## slab model of the monoclinic HfO<sub>2</sub> (-111) surface (P21/c, free-standing, 6 cation layers), bare, doped with 1 Al for Hf and 1 interstitial H per 44 Å² cell, dopants in the outermost cation layer
one-shot HSE06 on r2SCAN+rVV10 orbitals and geometries results
remark: the same calculation in r2SCAN+rVV10 missed its lab check
energy of segregation from the centre of the film (negative if exothermic): -1.355 eV per Al